DFT results

crystal, symmetry, functional, remark, E_form [eV per atom]
HfMn3P2, I4mm, DFT (PBEsol), -, -0.72
NaAuICl, R3m, optPBE-vdW, -, -1.00
Sc2SbTe, R3m, r2SCAN meta-GGA, -, -1.20
ordered PbSi0.5Ge1.5, P3m1, rev-vdW-DF2, doubtful: it includes the strain energy of another functional's geometry, 0.29
SrIn2P2, P6_3/mmc, DFT-LDA, -, -0.67
In2Ge2O7, Fd-3m, WC, doubtful: it includes the strain energy of another functional's geometry, -1.70
ordered InP0.75As0.25, P-43m, DFT (PBEsol), -, -0.20
Hf4AuZn, Cmmm, AM05, doubtful: it includes the strain energy of another functional's geometry, -0.31
PbSiO4, Cmmm, r2SCAN meta-GGA, -, -1.74
HfIrGa5, P4/mmm, PET-OMat-S (machine-learned potential), -, -0.40
Cd3Be4S6Se, R3m, DFT (PBEsol), -, -0.74
ordered InAs0.75Sb0.25, P-4m2, PET-OMAD-S (machine-learned potential), -, -0.16